Computed values

We ran HSE06 on r²SCAN+rVV10 geometries on scandium-doped zinc blende GaN, 66.7 at.% on the cation sublattice (stress-free, Sc32Ga16N48 SQS supercell, one configuration) (remark: this method missed its lab check) and found that its calculated Eg (counting any defect levels) is 3.73 eV. When polar orthorhombic (Pca21) HfO2 with uncompensated vacancies on 1.56% of the O sites (clamped to the polar phase's (111) plane at 0% biaxial strain, in its own lowest orientation, Hf32O63 cell) is calculated with LDA (remark: not checked against measurements), the calculated Eg (counting any defect levels) is 1.67 eV. We ran LDA on Ruddlesden-Popper-type Sr3Ti2O7 with calcium substituting for 4 of the strontium atoms in 2 formula units (lowest arrangement found, stress-free, space group Cmc21) (remark: not checked against measurements) and found that its calculated Eg is 2.18 eV. We ran HSE06 on wurtzite Ga0.75Sc0.25N with Gd on 4.17% of the cation sites (stress-free, one quasi-random Ga34Sc12Gd2N48 cell) (remark: this method missed its lab check; 4f levels left out) and found that its calculated Eg (counting any defect levels) is 3.56 eV. When polar orthorhombic (Pca21) Hf0.5Zr0.5O2 with Nb on 6.25% of the cation sites and N on 3.12% of the anion sites (stress-free, one quasi-random Hf15Zr15Nb2O62N2 cell, uniform polarization reversal with the polar and spacer layers swapping roles) is calculated with HSE06 on r²SCAN+rVV10 geometries (remark: another path to the same state is lower), the calculated Eg (at the transition state) is 4.84 eV. We ran HSE06 on r²SCAN+rVV10 geometries on wurtzite-type GaN with yttrium substituted on 4.17% of the cation sites (fully relaxed, one Ga46Y2N48 SQS, lowest unconstrained polarization switching pathway found for 48 f.u.) and found that its calculated Eg (at the transition state) is 3.03 eV. We ran PBEsol with spin-orbit coupling on an SnS-type monolayer of GeSe (at -4% biaxial strain, relaxed from a polar start) (remark: not checked against measurements) and found that its calculated Eg is 0.17 eV. In the lab, LaGaO3 (Pnma) shows a band gap of 4.4 eV (orthorhombic perovskite). When orthorhombic perovskite LaGaO3 is calculated with r²SCAN+rVV10 (remark: this method missed its lab check), the calculated Eg is 4.38 eV. When polar Pca2₁ ZrO2 containing Ba on 3.12% of cation sites together with compensating O-site vacancies on 1.56% of O sites ((001) film, +1% biaxial strain, Zr31BaO63 SQS cell, homogeneous polarization switching with polar and spacer layers interchanged) is calculated with HSE06 on r²SCAN+rVV10 geometries, the calculated Eg (at the transition state) is 5.11 eV. When magnesium-doped tetragonal ZrO2 (space group P42/nmc) with Mg on 3.12% of its cation sites and compensating vacancies on 1.56% of its O sites (Zr31MgO63 SQS supercell, one configuration, matched to the polar phase's (001) plane at -3% biaxial strain, own lowest-energy orientation) is calculated with HSE06 on r²SCAN+rVV10 geometries (remark: not checked against measurements), the calculated Eg (counting any defect levels) is 5.55 eV. When the 180° domain wall on (110) in polar orthorhombic (Pca21) Hf0.75Zr0.25O2 (a twin that exchanges a and b, by the operation (b,a,-c), cations ordered with one Zr in each 12-atom cell) is calculated with HSE06 on r²SCAN+rVV10 geometries (remark: not checked against measurements), the calculated Eg (of a single domain, on the supercell's k-mesh) is 5.83 eV, the calculated Eg (with the walls, on the supercell's k-mesh) is 5.60 eV, the upward shift of the valence band top from its single-domain position is 0.18 eV and the conduction band edge relative to a single domain's is -0.05 eV. We ran r²SCAN+rVV10 on wurtzite AlN with B on 16.7% of the cation sites ((0001) film at -1% biaxial strain, one quasi-random Al40B8N48 cell) (remark: the same calculation in HSE06 missed its lab check) and found that its calculated Eg (counting any defect levels) is 5.15 eV. We ran HSE06 on r²SCAN+rVV10 geometries on orthorhombic Pca2_1 ZrO2 with Gd and Ge on 6.25% and 3.12% of the cation sites and compensating V_O on 1.56% of the O sites (fully relaxed, one Zr29Gd2GeO63 SQS, lowest unconstrained polarization switching pathway found for 32 f.u.) (remark: 4f levels left out) and found that its calculated Eg (at the transition state) is 5.17 eV. We ran HSE06 on r²SCAN+rVV10 geometries on wurtzite GaN with Sc on 4.17% of the cation sites (stress-free, one quasi-random Ga46Sc2N48 cell, uniform polarization reversal through the layered hexagonal structure) and found that its calculated Eg (at the transition state) is 2.76 eV. When Pbca ZrO2 with 6.25% Al cation-site substitution, 1.56% compensating O-site vacancies and 1.56% uncompensated O-site vacancies (stress-free, Zr30Al2O62 SQS supercell, one configuration) is calculated with r²SCAN+rVV10 (remark: not checked against measurements), the calculated Eg (counting any defect levels) is 1.66 eV. We ran HSE06 on r²SCAN+rVV10 geometries on polar Pca2₁ HfO2 containing Ba on 9.38% of cation sites together with compensating O-site vacancies on 4.69% of O sites (fully relaxed at zero stress, one Hf29Ba3O61 special quasirandom structure, uniform switching path that exchanges the polar and spacer layers) (remark: a more distorted form of the stress-free polar phase is lower; includes an atom's hop to another site; another path to the same state is lower) and found that its calculated Eg (at the transition state) is 5.43 eV. We ran HSE06 on r²SCAN+rVV10 geometries on an NbOI2-type monolayer of NbOI2 (at -2% biaxial strain, relaxed from a polar start) (remark: not checked against measurements; it has no polar well) and found that its calculated Eg is 1.51 eV. When magnesium-doped cubic rocksalt Al0.67Sc0.33N (12.5% of cation sites) with a compensating nitrogen deficiency of 4.17% of the N sites (stress-free, Al26Sc16Mg6N46 SQS supercell, one configuration) is calculated with GGA-PBEsol (remark: the same calculation in HSE06 missed its lab check), the calculated Eg (counting any defect levels) is 0.94 eV. In the lab, TiO2 (I41/amd) shows a band gap of 3.2 eV (anatase). We ran HSE06 on r²SCAN+rVV10 geometries on anatase TiO2 (I41/amd, tetragonal) and found that its calculated Eg is 3.69 eV. When lanthanum-doped zinc blende Al0.75Sc0.25N, 8.33 at.% on the cation sublattice (stress-free, Al32Sc12La4N48 SQS supercell, one configuration) is calculated with HSE06 on r²SCAN+rVV10 geometries (remark: this method missed its lab check), the calculated Eg (counting any defect levels) is 3.59 eV. When orthorhombic Pca2_1 ZrO2 with La and Ti on 6.25% and 3.12% of the cation sites and compensating V_O on 1.56% of the O sites (fully relaxed, one Zr29La2TiO63 SQS, lowest unconstrained polarization switching pathway found for 32 f.u.) is calculated with HSE06 on r²SCAN+rVV10 geometries, the calculated Eg (at the transition state) is 4.64 eV. When 3-layer WSe2 with AbA CaC AcA stacking (stacking sequence read from the bottom up, capital letters denote anions) is calculated with optB86b-vdW (remark: not checked against measurements), the calculated Eg is 1.18 eV. We ran HSE06 on r²SCAN+rVV10 geometries on polar Pca2₁ ZrO2 containing Sc on 6.25% of cation sites together with compensating O-site vacancies on 1.56% of O sites ((111) film, biaxial strain ε = +1%, one Zr30Sc2O63 quasirandom cell, lowest-lying unconstrained +P to −P path found, 32 f.u.) and found that its calculated Eg (at the transition state) is 5.40 eV. When antipolar orthorhombic (Pbca) ZrO2 with Y on 6.25% of the cation sites and compensating vacancies on 1.56% of the O sites (clamped to the polar phase's (001) plane at -2% biaxial strain, in its own lowest orientation, one quasi-random Zr30Y2O63 cell) is calculated with HSE06 on r²SCAN+rVV10 geometries (remark: not checked against measurements), the calculated Eg (counting any defect levels) is 4.95 eV.